Simulation summary

monoclinic BiLa<sub>2</sub>O<sub>5</sub> (space group C2), V<sub>La</sub><sup>0</sup> defect (site 3 of 4), 32-atom host supercell by r2SCAN+D3(BJ)-ATM → total spin moment per cell 1 μB, largest on-site spin moment 0.515 μB
monoclinic HfCl<sub>2</sub>Br<sub>2</sub> (space group P2/c), Te<sub>Br</sub> defect, site fraction 1/12 by OFR2 → total spin moment per cell 1 μB, largest on-site spin moment 0.434 μB
monoclinic MgCa<sub>2</sub>Li<sub>4</sub>Si<sub>2</sub>N<sub>6</sub> (space group C2/m), Bi<sub>Si</sub> defect, site fraction 1/4 by DFT-PBEsol → total spin moment per cell 1 μB, largest on-site spin moment 0.213 μB
cubic CoTl<sub>2</sub>MgF<sub>6</sub> (space group Fm-3m), Cu<sub>Co</sub> defect, site fraction 1/4 by hybrid DFT (HSE06) → total spin moment per cell 10 μB, largest on-site spin moment 2.785 μB
trigonal ordered GaTe<sub>0.25</sub>S<sub>0.75</sub> (space group P3m1), Te<sub>Ga</sub><sup>0</sup> defect (site 4 of 4), 32-atom host supercell by BEEF-vdW (remark: doubtful: the moment doesn't fit the electron count, so bands are partly filled on this k-mesh) → total spin moment per cell 1.187 μB, largest on-site spin moment 0.205 μB
CuZn2AlTe4 (space group I-42m), Sn substituting for Al, 1 in 5 by DFT (LDA) (remark: doubtful: the k-mesh, or the interpolation on it, may be too coarse) → total spin moment per cell 0.227 μB, largest on-site spin moment 0.038 μB
monoclinic AlWO<sub>4</sub> (space group C2/m), Re<sub>Al</sub> defect, site fraction 1/8 by DFT (r2SCAN) (remark: doubtful) → total spin moment per cell 2.082 μB, largest on-site spin moment 1.578 μB
triclinic MnZnSiO<sub>5</sub> (space group P-1), Fe<sub>Mn</sub> defect (site 1 of 2), site fraction 1/4 by vdW-DF2 (remark: not the ground state) → total spin moment per cell 13 μB, largest on-site spin moment 3.055 μB
hexagonal LuCaNaH<sub>6</sub> (space group P-6), V<sub>H</sub><sup>0</sup> defect (10-fold site), 27-atom host supercell by r2SCAN+rVV10 → total spin moment per cell 1 μB, largest on-site spin moment 0.059 μB
monoclinic Zn<sub>3</sub>Cd<sub>2</sub>Be<sub>2</sub>S<sub>7</sub> (space group Cm), V<sub>Be</sub><sup>0</sup> defect (site 1 of 2), 42-atom host supercell by DFT (r2SCAN) (remark: doubtful: the moment doesn't fit the electron count, so bands are partly filled on this k-mesh) → total spin moment per cell 1.417 μB, largest on-site spin moment 0.270 μB
orthorhombic BiFeO<sub>4</sub> (space group Cmmm), V<sub>O</sub><sup>0</sup> defect (4-fold site), 24-atom host supercell by OFR2 (remark: doubtful: a label or description may not fit the structure that was computed) → total spin moment per cell 18.46 μB
monoclinic WNbS<sub>4</sub> (space group Cm), vanadium at the Nb position (site 1 of 2), site fraction 1/6 by HISS → total spin moment per cell 5.887 μB, largest on-site spin moment 1.722 μB
LuVO4 (space group C2/c), Y substituting for V, 1 in 4 by AK13 → total spin moment per cell 2.001 μB, largest on-site spin moment 0.594 μB
rock-salt ZnO (space group Fm-3m), Nb substituting for Zn, 1 in 16 by DFT-PBEsol (remark: doubtful: the moment doesn't fit the electron count, so bands are partly filled on this k-mesh) → total spin moment per cell 2.037 μB, largest on-site spin moment 1.146 μB
VSe<sub>2</sub>H, Vac<sub>H</sub><sup>0</sup> defect in a sheet, 48-atom host supercell by DFT-PBEsol → total spin moment per cell 1 μB, largest on-site spin moment 0.245 μB
PbZnS2 (space group P3m1), P substituting for S (site 4 of 4), 1 in 16 by HSE06+D3(BJ) (remark: doubtful) → total spin moment per cell 0.500 μB, largest on-site spin moment 0.049 μB
wurtzite magnesium selenide, Co<sub>Mg</sub> defect, site fraction 1/24 by DFT (r2SCAN) → total spin moment per cell 3 μB, largest on-site spin moment 2.495 μB
triclinic Zr<sub>2</sub>CuNaF<sub>11</sub> (space group P-1), Zr<sub>i</sub><sup>0</sup> defect, 30-atom host supercell by DFT (r2SCAN) → total spin moment per cell 0.000 μB, largest on-site spin moment 0.000 μB
orthorhombic ordered Mg<sub>0.375</sub>Cd<sub>0.5</sub>Zn<sub>0.125</sub>O (space group Pmm2), V<sub>Mg</sub><sup>0</sup> defect (site 2 of 2), 32-atom host supercell by DFT-PBEsol (remark: doubtful: the moment doesn't fit the electron count, so bands are partly filled on this k-mesh) → total spin moment per cell 1.624 μB, largest on-site spin moment 0.204 μB
cubic VCs<sub>2</sub>Br<sub>6</sub> (space group Fm-3m), Te<sub>Br</sub> defect, site fraction 1/24 by DFT (r2SCAN) → total spin moment per cell 3 μB
monoclinic V<sub>2</sub>SrO<sub>5</sub> (space group P2<sub>1</sub>/m), Y<sub>Sr</sub> defect, site fraction 1/4 by vdW-DF (remark: doubtful) → total spin moment per cell 0.002 μB, largest on-site spin moment 1.153 μB
trigonal GaFeCsF<sub>6</sub> (space group P312), Ga<sub>i</sub><sup>0</sup> defect, 27-atom host supercell by r2SCAN+rVV10 (remark: doubtful: the moment doesn't fit the electron count, so bands are partly filled on this k-mesh) → total spin moment per cell 12.51 μB, largest on-site spin moment 3.578 μB
monoclinic ZnCd<sub>2</sub>S<sub>3</sub> (space group Cm), P<sub>S</sub> defect (site 5 of 6), site fraction 1/18 by DFT (r2SCAN) → total spin moment per cell 0.997 μB, largest on-site spin moment 0.291 μB
rhombohedral CrScS<sub>3</sub> (space group R-3), Ca<sub>Sc</sub> defect, site fraction 1/6 by DFT (LDA) → total spin moment per cell 17 μB, largest on-site spin moment 2.794 μB